Calculated properties

## Ba₂SrSO₆ (Fm-3m), pressure: 1.5 GPa
LDA results
calculated smallest direct gap: 3.795 eV